Computed values

| Crystal | Space group | Case | Method | Remark | Result | lab value |
|---|---|---|---|---|---|---|
| Ba3CoIr2O9 | P63/mmc | - | r2SCAN | - | Wulff shape elongation 1.08; flatness of the Wulff polyhedron 1; largest {hkl} Wulff area fraction 40 %; Wulff-shape surface energy Σγ_hkl A_hkl/ΣA_hkl 0.84 J/m2; formation energy ΔEf for a 5 nm crystallite -1.818 eV/atom; Wulff shape sphericity Ψ 0.93 | - |
| Bi3InTa4O16 | P2 | - | r²SCANh | - | E_f -2.42 eV/atom | - |
| Zr6Ni7Al16 | Fm-3m | (111) surface, no spin | r2SCAN | - | surface energy 1.92 J/m2 | - |
| monoclinic NdAlGe2O7 | P21/c | - | HSE06 | 4f levels left out | calculated E_gap 5.40 eV | - |
| ScPtIn | P-62m | - | r²SCAN+rVV10 | - | elastic shear modulus 41 GPa; Young's modulus E 111 GPa | - |
| orthorhombic AgAsO2 | Pbca | - | HSE06 | - | E_f -0.80 eV/atom | - |
| monoclinic Pb3(BO3)2 | C2/m | - | QSGW with the vertex | - | vertex-corrected QSGW band gap 5.25 eV; lowest direct QP bandgap (QSGW incl. vertex correction) 5.45 eV | - |
| tetragonal Zr2Cu2In | P42/mnm | - | r2SCAN | the magnetic order is undecided | magnetic moment per atom 0.16 μB per atom | - |
| monoclinic TiGe11N16 | Pm | - | r²SCANh | - | magnetic moment per atom 0.00 μB per atom | - |
| tetragonal Cu4Ag3(001) surface | I4/mmm | - | the study of adsorption in HSE06+D4 (starting from r²SCAN's structures) | - | adsorption energy E_ads of COOH calculated using HSE06 with the D4 dispersion correction -0.09 eV | - |
| triclinic SrCa3La2Sb2O12 | P1 | - | r2SCAN | - | high-frequency dielectric constant ε∞ (r2SCAN) 3.79 | - |
| monoclinic Cu2P7 | C2/m | Ir at the P position (Ir_P) | the study of a defect (r²SCAN, against HSE06's band edges) | - | defect formation energy for a midgap Fermi level, minimized over the allowed atomic chemical potentials 3.08 eV | - |
| monoclinic ordered Ge0.5Si0.5S2 | P21/c | - | r2SCAN | - | E_f -0.57 eV/atom | - |
| orthorhombic RbDyCdSe3 | Cmcm | - | r2SCAN | - | high-frequency dielectric constant ε∞ (r2SCAN) 5.16 | - |
| cubic ordered Mg0.25Cd0.75Te | P-43m | - | G0W0 with the Wannier-Mott model (from r²SCAN) | with the binding by the Wannier-Mott model | calculated optical band gap (G0W0-BSE) 2.29 eV; G0W0-BSE energy of the first direct exciton 2.29 eV | - |
| Li5GeAs3 | C2/m | no spin | r2SCAN | - | volumetric mass density 3.34 g/cm3; cohesive energy per atom 2.92 eV/atom | Li5GeAs3 (Fm-3m): density 3.27 g/cm³ (x-ray density) |
| Mg8Tl | C2/m | (001) surface | r2SCAN | - | workfunction 3.86 eV | - |
| tetragonal Ag4SiSe4 | I-4 | - | r2SCAN | - | volumetric mass density 6.37 g/cm3; E_hull (compound itself excluded from the hull) 18 meV per atom; cohesive energy per atom 3.19 eV/atom | - |
| tetragonal AcNbO4 | I41/a | vacancy on the O sublattice (V_O) | the study of a defect in DD-RSH-CAM (with r²SCAN's lattice and size correction) | - | defect acceptor level above the VBM (DD-RSH-CAM) 6.15 eV; deepest defect level from the nearest band edge (DD-RSH-CAM) 3.80 eV; anion vacancy donor level below the conduction band minimum (DD-RSH-CAM) 2.84 eV | - |
| orthorhombic MgPt4Cu | Cmmm | - | r2SCAN | - | volume per atom 14.7 A^3/atom | - |
| monoclinic CoNbO4(010) surface | C2/m | atoms: as cut | r²SCAN+rVV10 | - | ionisation energy I at the semilocal level 5.10 eV; semilocal electron affinity χ = E_vac − EC 3.94 eV | - |
| CaHfO3 | R3c | (01-15) surface | r2SCAN | - | surface energy 1.65 J/m2 | - |
| orthorhombic La3Cu4Si4 | Immm | - | r2SCAN | - | volume per atom 19.1 A^3/atom | - |
| orthorhombic Sr2Ga2O5 | Pbca | - | r2SCAN | - | calculated E_gap 3.75 eV | - |